Computed values

* amorphous In-Ga mixed oxide with a molar In-to-Ga ratio of 2:1, O atom (bonded to 3 In and 1 Ga; 2.91 Å from the defect) at interstitial H (charge -1; as a hydroxyl; nearest metals Ga at 2.4 Å, In at 2.6 Å, Ga at 2.8 Å, In at 3.0 Å and In at 3.1 Å): DFT (r2SCAN) (remark: such values missed their lab check; a learned potential made the glass; metals trap two of the electrons, and in HSE06 such forms are almost never as stable as charge +1) ¹⁷O NMR quadrupolar coupling parameter C_Q 3.87 MHz, asymmetry parameter η of the electric field gradient tensor 0.42
* amorphous In-Ga oxide (In:Ga = 1:5), O atom (bonded to 2 In and 1 Ga; 3.91 Å from the defect) at an O vacancy (charge 0; the missing O was bonded to 3 Ga; nearest metals Ga at 1.5 Å, Ga at 2.0 Å, Ga at 2.1 Å, In at 3.5 Å and Ga at 3.7 Å): DFT (r2SCAN) (remark: such values missed their lab check; a learned potential made the glass) ¹⁷O NMR quadrupolar coupling parameter C_Q 4.04 MHz, asymmetry parameter η of the electric field gradient tensor 0.48
* amorphous Ga-Zn oxide (Ga:Zn = 2:1), O atom (bonded to 3 Ga; 3.73 Å from the defect) at interstitial H (charge -1; as a hydroxyl; nearest metals Ga at 2.5 Å, Ga at 2.5 Å, Ga at 2.6 Å, Ga at 3.0 Å and Ga at 3.1 Å): LAK on r2SCAN geometries (remark: such values missed their lab check; a learned potential made the glass; metals trap two of the electrons; includes a lasting rearrangement of the glass) ¹⁷O NMR quadrupolar coupling parameter C_Q 4.95 MHz
* amorphous oxide with a metal composition of In:Ga:Zn = 1:4:1, O atom (bonded to 3 Ga and 1 Zn; 2.97 Å from the defect) at an O vacancy (charge 0; the missing O was bonded to 2 Ga; nearest metals Ga at 1.7 Å, Ga at 1.7 Å, Zn at 2.7 Å, Ga at 2.9 Å and Zn at 3.1 Å): DFT (r2SCAN) (remark: such values missed their lab check; a learned potential made the glass) ¹⁷O NMR quadrupolar coupling parameter C_Q -2.79 MHz, asymmetry parameter η of the electric field gradient tensor 0.81
* amorphous oxide with a metal composition of In:Ga:Zn = 2:3:1, O atom (bonded to 1 In and 2 Ga; 2.96 Å from the defect) at an O vacancy with one H 2.1 Å away (charge -1; as H on metal; the missing O was bonded to 1 In and 2 Ga; the metals nearest to the vacant site are Ga at 1.6 Å, Ga at 1.6 Å, In at 2.3 Å, Ga at 3.5 Å and Ga at 3.8 Å): LAK on r2SCAN geometries (remark: such values missed their lab check; a learned potential made the glass; metals trap two of the electrons, and in HSE06 such forms are almost never as stable as charge +1; the sign means little, as η is near 1) ¹⁷O NMR quadrupolar coupling parameter C_Q 4.04 MHz
* amorphous In-Ga mixed oxide with a molar In-to-Ga ratio of 1:2, O atom (bonded to 1 In and 2 Ga; 2.66 Å from the defect) at an O vacancy (charge +2; the missing O was bonded to 3 Ga; nearest metals Ga at 1.8 Å, Ga at 2.1 Å, Ga at 2.8 Å, In at 3.1 Å and Ga at 3.5 Å): HSE06 on r2SCAN geometries (remark: such values missed their lab check; a learned potential made the glass) ¹⁷O NMR quadrupolar coupling parameter C_Q -6.83 MHz
* amorphous Ga-Zn mixed oxide with a molar Ga-to-Zn ratio of 1:1, O atom (neighbours Ga at 1.82 Å (which has 4 O), Ga at 1.90 Å (3 O), Zn at 1.96 Å (4 O); 3.5 Å from the defect) at an O vacancy (charge 0; the missing O was bonded to 3 Ga; nearest metals Ga at 1.5 Å, Ga at 1.9 Å, Ga at 2.1 Å, Zn at 3.2 Å and Zn at 3.6 Å): LAK on r2SCAN geometries (remark: such values missed their lab check; a learned potential made the glass; includes a lasting rearrangement of the glass) ¹⁷O NMR quadrupolar coupling parameter C_Q 4.57 MHz, asymmetry parameter η of the electric field gradient tensor 0.64